Calculated properties

r2SCAN+rVV10 run on AgAuGa2Te4 [I-4] finished: splitting of the top two valence bands = 0.08 eV
r2SCAN run on KGaW2O8 [P-3m1] finished: splitting of the top two valence bands = 0.00 eV